Calculated properties

Q: What does r2SCAN give for Fe on Hf's site in HfZrO4 (space group Pc) (an ordered alloy, in its lowest form at each charge) (remark: not checked against measurements)?
A: The (2-/1-) charge transition level above the VBM is 2.94 eV, the pressure derivative of the (-1/-2) level position above the valence-band maximum is 26 meV/GPa and the linear pressure coefficient of E$_{CBM}$ − ε(-1/-2) is -13 meV/GPa.

Task: estimate the r²SCAN with HSE06 band edges result for Ir at the Hf position in baddeleyite-type hafnium(IV) oxide (remark: spin-orbit coupling matters here, and is left out; less sure for a partly filled d or f shell; the carriers may be the host's own; a charge may not be stable; the host's gap may be too narrow).
Answer: (2+/3+) charge transition level above the VBM 0.32 eV and (2+/3+) charge transition level below the CBM 5.36 eV

Q: What does HSE06 give for the complex formed by N at the O position and a missing O atom in monoclinic gallium sesquioxide (in its lowest form at each charge) (remark: its two charges lie on unlike sites or axes; not checked against measurements)?
A: The (1-/1+) charge transition level above the VBM is 3.21 eV, the pressure derivative of the (+1/-1) level position above the valence-band maximum is -20 meV/GPa and the linear pressure coefficient of E$_{CBM}$ − ε(+1/-1) is 66 meV/GPa.

Q: What does DD-RSH-CAM give for interstitial As in C-type scandium sesquioxide (remark: a lower state may be missing; the host's gap may be too wide; this method missed its lab check)?
A: The (1+/3+) charge transition level above the VBM is 3.79 eV and the (1+/3+) charge transition level below the CBM is 3.49 eV.

Task: estimate the DD-RSH-CAM result for W on Dy's site in Dy2O3 (space group Ia-3) (on the 8a site with 6 O neighbours at a mean 2.28 Å) (remark: spin-orbit coupling matters here, and is left out; less sure for a partly filled d or f shell; the host's gap may be too wide).
Answer: (1-/0) charge transition level above the VBM 6.55 eV and (1-/0) charge transition level below the CBM 0.18 eV

Task: estimate the dielectric-dependent range-separated hybrid r²SCAN result for an adatom of Ag on free-standing monolayer phosphorene (remark: depends on the cell's size; such values missed their lab check).
Answer: (1-/0) charge transition level above the VBM 2.04 eV, (1-/0) charge transition level below the CBM 0.11 eV and vacuum-referenced (0/-1) charge transition level -3.72 eV

Task: estimate the r2SCAN result for interstitial Ru in 4H-carborundum (in its lowest form at each charge) (remark: not checked against measurements).
Answer: (1+/2+) charge transition level above the VBM 1.66 eV, pressure derivative of the (+2/+1) level position above the valence-band maximum 10 meV/GPa and linear pressure coefficient of E$_{CBM}$ − ε(+2/+1) -8 meV/GPa

Q: What does DD-r²SCAN give for the complex formed by N on a lattice site and N on a lattice site in cubic diamond (carbon) (in its lowest form at each charge)?
A: The (0/1+) charge transition level above the VBM is 1.42 eV, the pressure derivative of the (+1/0) level position above the valence-band maximum is 3 meV/GPa and the linear pressure coefficient of E$_{CBM}$ − ε(+1/0) is 3 meV/GPa.

Q: What does r²SCAN+rVV10 give for H adatom on a freestanding 1T-phase PtSe$_2$ monolayer (remark: such values missed their lab check)?
A: The (0/1+) charge transition level above the VBM is 0.50 eV, the (0/1+) charge transition level below the CBM is 1.07 eV, the vacuum-referenced (+1/0) charge transition level is -5.45 eV, the (1-/0) charge transition level above the VBM is 1.51 eV, the (1-/0) charge transition level below the CBM is 0.06 eV and the vacuum-referenced (0/-1) charge transition level is -4.44 eV.

Q: What does r²SCAN+rVV10 on r²SCAN geometries give for a single interstitial Ga atom in a-Al$_2$O$_3$ (mean over cells' lowest sites) (remark: not checked against measurements; a learned potential made the glass)?
A: The (1+/3+) charge transition level above the VBM is 1.79 eV.

Task: estimate the r²SCAN with HSE06 band edges result for interstitial Au in m-zirconium(IV) oxide (remark: a lower state may be missing; spin-orbit coupling matters here, and is left out; less sure for a partly filled d or f shell; the carriers may be the host's own; an unsure finite-size correction; the host's gap may be too narrow).
Answer: (1+/3+) charge transition level above the VBM 2.18 eV and (1+/3+) charge transition level below the CBM 3.02 eV

Task: estimate the HSE06 result for Ti adatom on a freestanding 1T-phase ZrS$_2$ monolayer (remark: such values missed their lab check).
Answer: (1+/2+) charge transition level above the VBM 1.13 eV, (1+/2+) charge transition level below the CBM 0.92 eV, vacuum-referenced (+2/+1) charge transition level -5.98 eV, (0/1+) charge transition level above the VBM 1.64 eV, (0/1+) charge transition level below the CBM 0.41 eV and vacuum-referenced (+1/0) charge transition level -5.46 eV